Calculated properties

isolated neutral C–Mn diatomic system, lowest electronic state found, relative to the separate atoms by scalar-relativistic LDA (remark: not checked against measurements) → interaction energy (0.8 Å apart) 49.59 eV, interaction energy (0.9 Å apart) 25.14 eV, interaction energy (1 Å apart) 11.41 eV, interaction energy (1.1 Å apart) 3.497 eV, interaction energy (1.2 Å apart) -1.120 eV, interaction energy (1.3 Å apart) -3.736 eV
isolated neutral Ne–Te diatomic system, lowest electronic state found, relative to the separate atoms by scalar-relativistic Hartree-Fock (remark: not checked against measurements) → interaction energy (1.1 Å apart) 56.92 eV, interaction energy (1.2 Å apart) 36.15 eV, interaction energy (1.3 Å apart) 23.45 eV, interaction energy (1.4 Å apart) 15.62 eV, interaction energy (1.5 Å apart) 10.72 eV, interaction energy (1.6 Å apart) 7.629 eV
isolated neutral Se–Te diatomic system, lowest electronic state found, relative to the separate atoms by scalar-relativistic Hartree-Fock (remark: not checked against measurements) → interaction energy (2.2 Å apart) -0.916 eV
an isolated pair of neutral N and Sb atoms, lowest electronic state found, relative to the separate atoms by scalar-relativistic Hartree-Fock (remark: not checked against measurements) → interaction energy (0.45 Å apart) 1021.3 eV, interaction energy (0.5 Å apart) 759.2 eV, interaction energy (0.6 Å apart) 431.0 eV, interaction energy (0.7 Å apart) 256.4 eV, interaction energy (0.8 Å apart) 159.4 eV, interaction energy (0.9 Å apart) 103.0 eV
isolated neutral O–Ni diatomic system, lowest electronic state found, relative to the separate atoms by scalar-relativistic ωB97M-V (remark: not checked against measurements) → interaction energy (0.4 Å apart) 883.3 eV, interaction energy (0.45 Å apart) 610.5 eV, interaction energy (0.5 Å apart) 427.8 eV, interaction energy (0.6 Å apart) 221.2 eV, interaction energy (0.7 Å apart) 122.1 eV, interaction energy (0.8 Å apart) 70.14 eV
isolated neutral Sc–Tc diatomic system, lowest electronic state found, relative to the separate atoms by scalar-relativistic LDA (remark: not checked against measurements) → interaction energy (2 Å apart) -5.337 eV
an isolated pair of neutral He and Mn atoms, lowest electronic state found, relative to the separate atoms by scalar-relativistic ωB97M-V (remark: not checked against measurements) → interaction energy (2 Å apart) 0.751 eV, interaction energy (2.2 Å apart) 0.492 eV, interaction energy (2.4 Å apart) 0.313 eV, interaction energy (2.6 Å apart) 0.194 eV, interaction energy (2.8 Å apart) 0.116 eV, interaction energy (3 Å apart) 0.067 eV
isolated neutral Tl–Pb diatomic system, lowest electronic state found, relative to the separate atoms by scalar-relativistic LDA (remark: not checked against measurements) → interaction energy (0.45 Å apart) 8505.2 eV, interaction energy (0.5 Å apart) 5958.5 eV, interaction energy (0.6 Å apart) 3186.9 eV, interaction energy (0.7 Å apart) 1829.2 eV, interaction energy (0.8 Å apart) 1090.2 eV, interaction energy (0.9 Å apart) 671.1 eV
an isolated pair of neutral Se and Rb atoms, lowest electronic state found, relative to the separate atoms by scalar-relativistic CCSD(T) (remark: not checked against measurements) → interaction energy (0.8 Å apart) 385.2 eV, interaction energy (0.9 Å apart) 248.8 eV, interaction energy (1 Å apart) 166.3 eV, interaction energy (1.1 Å apart) 112.1 eV, interaction energy (1.2 Å apart) 75.71 eV, interaction energy (1.3 Å apart) 51.18 eV
an isolated pair of neutral Si and Mn atoms, lowest electronic state found, relative to the separate atoms by scalar-relativistic r2SCAN (remark: not checked against measurements) → interaction energy (1 Å apart) 60.01 eV, interaction energy (1.1 Å apart) 37.18 eV, interaction energy (1.2 Å apart) 23.66 eV, interaction energy (1.3 Å apart) 14.91 eV, interaction energy (1.4 Å apart) 9.093 eV, interaction energy (1.5 Å apart) 5.125 eV
isolated neutral Mo–Ir diatomic system, lowest electronic state found, relative to the separate atoms by scalar-relativistic Hartree-Fock (remark: not checked against measurements; lacks spin-orbit coupling, which matters here) → interaction energy (1.8 Å apart) 5.576 eV, interaction energy (2 Å apart) 2.956 eV
isolated neutral Li–Pb diatomic system, lowest electronic state found, relative to the separate atoms by scalar-relativistic LDA (remark: not checked against measurements) → interaction energy (0.4 Å apart) 794.1 eV, interaction energy (0.45 Å apart) 575.2 eV, interaction energy (0.5 Å apart) 427.1 eV, interaction energy (0.6 Å apart) 250.4 eV
isolated neutral N–Al diatomic system, lowest electronic state found, relative to the separate atoms by scalar-relativistic Hartree-Fock (remark: not checked against measurements) → interaction energy (0.7 Å apart) 91.84 eV, interaction energy (0.8 Å apart) 60.17 eV, interaction energy (0.9 Å apart) 40.22 eV, interaction energy (1 Å apart) 26.50 eV, interaction energy (1.1 Å apart) 16.01 eV, interaction energy (1.2 Å apart) 9.074 eV
isolated neutral N–Ba diatomic system, lowest electronic state found, relative to the separate atoms by scalar-relativistic MP2 (remark: not checked against measurements; less sure, as one determinant describes the pair poorly) → interaction energy (0.3 Å apart) 2917.6 eV
isolated neutral Mo–Cd diatomic system, lowest electronic state found, relative to the separate atoms by scalar-relativistic PBE0 (remark: not checked against measurements) → interaction energy (0.35 Å apart) 8076.1 eV, interaction energy (0.4 Å apart) 5545.9 eV, interaction energy (0.45 Å apart) 3944.1 eV, interaction energy (0.5 Å apart) 2905.2 eV, interaction energy (0.6 Å apart) 1670.0 eV, interaction energy (0.7 Å apart) 981.2 eV
isolated neutral N–Tc diatomic system, lowest electronic state found, relative to the separate atoms by scalar-relativistic MP2 (remark: not checked against measurements) → interaction energy (0.3 Å apart) 2412.3 eV, interaction energy (0.35 Å apart) 1636.1 eV, interaction energy (0.4 Å apart) 1149.2 eV, interaction energy (0.45 Å apart) 833.0 eV, interaction energy (0.5 Å apart) 618.1 eV, interaction energy (0.6 Å apart) 349.9 eV
an isolated pair of neutral Be and Kr atoms, lowest electronic state found, relative to the separate atoms by scalar-relativistic PBE0 (remark: not checked against measurements) → interaction energy (0.8 Å apart) 89.56 eV, interaction energy (0.9 Å apart) 60.94 eV, interaction energy (1 Å apart) 41.48 eV, interaction energy (1.1 Å apart) 28.13 eV, interaction energy (1.2 Å apart) 19.09 eV, interaction energy (1.3 Å apart) 13.04 eV
isolated neutral Ga–Pd diatomic system, lowest electronic state found, relative to the separate atoms by scalar-relativistic MP2 (remark: not checked against measurements) → interaction energy (0.7 Å apart) 642.1 eV, interaction energy (0.8 Å apart) 389.9 eV, interaction energy (0.9 Å apart) 244.4 eV, interaction energy (1 Å apart) 155.1 eV, interaction energy (1.1 Å apart) 97.03 eV, interaction energy (1.2 Å apart) 59.40 eV
isolated neutral Rh–Hf diatomic system, lowest electronic state found, relative to the separate atoms by scalar-relativistic CCSD(T) (remark: not checked against measurements; lacks spin-orbit coupling, which matters here) → interaction energy (1.1 Å apart) 126.9 eV, interaction energy (1.3 Å apart) 43.31 eV, interaction energy (1.4 Å apart) 23.52 eV, interaction energy (1.5 Å apart) 11.32 eV, interaction energy (1.6 Å apart) 3.893 eV, interaction energy (1.8 Å apart) -3.262 eV
an isolated pair of neutral Al atoms, lowest electronic state found, relative to the separate atoms by scalar-relativistic MP2 (remark: not checked against measurements) → interaction energy (0.35 Å apart) 1117.3 eV, interaction energy (0.4 Å apart) 816.4 eV, interaction energy (0.45 Å apart) 624.0 eV, interaction energy (0.5 Å apart) 495.1 eV, interaction energy (0.6 Å apart) 291.2 eV, interaction energy (0.7 Å apart) 171.1 eV
isolated neutral Pd–Pt diatomic system, lowest electronic state found, relative to the separate atoms by scalar-relativistic r2SCAN (remark: not checked against measurements; lacks spin-orbit coupling, which matters here) → interaction energy (1.1 Å apart) 164.9 eV, interaction energy (1.2 Å apart) 104.4 eV, interaction energy (1.3 Å apart) 65.80 eV, interaction energy (1.4 Å apart) 40.96 eV, interaction energy (1.5 Å apart) 24.78 eV, interaction energy (1.6 Å apart) 14.39 eV
isolated neutral O–V diatomic system, lowest electronic state found, relative to the separate atoms by scalar-relativistic PBE0 (remark: not checked against measurements) → interaction energy (0.125 Å apart) 9191.0 eV, interaction energy (0.15 Å apart) 6713.9 eV, interaction energy (0.2 Å apart) 3868.8 eV, interaction energy (0.25 Å apart) 2399.7 eV, interaction energy (0.3 Å apart) 1585.7 eV, interaction energy (0.35 Å apart) 1105.9 eV
an isolated pair of neutral Cs atoms, lowest electronic state found, relative to the separate atoms by scalar-relativistic PBE0 (remark: not checked against measurements) → interaction energy (3.75 Å apart) -0.108 eV, interaction energy (4 Å apart) -0.257 eV
isolated neutral Ti–Zn diatomic system, lowest electronic state found, relative to the separate atoms by scalar-relativistic PBE0 (remark: not checked against measurements) → interaction energy (1.8 Å apart) 3.567 eV, interaction energy (2 Å apart) 1.424 eV, interaction energy (2.2 Å apart) 0.360 eV, interaction energy (2.4 Å apart) -0.123 eV